DFT results

compound  space group  case  theory  remark  result
α-quartz silica  P3₂21  As dopant on a Si site adjacent to a P dopant on a Si site, charge -1, spin 1/2, about C1 symmetry, nucleus: O with 1 P at 1.45 Å, 2.76 Å from the atom with the most spin  r2SCAN on HSE06 geometries  this charge is never the stable one; in a test radical the isotropic part was over 25% off the all-electron value  isotropic part of the ¹⁷O hyperfine tensor -56.5 MHz; A_dip(¹⁷O) (A∥ = A_iso + 2A_dip) -3.27 MHz
monoclinic hafnium oxide  P2₁/c  Mn dopant on a Hf site, charge -1, spin 2, about C1 symmetry, nucleus: Hf with 7 O at 2.04 to 2.25 Å, 3.1 Å from the atom with the most spin  PBEsol on HSE06 geometries  -  atomic spin population (Voronoi partitioning) 0.006 electrons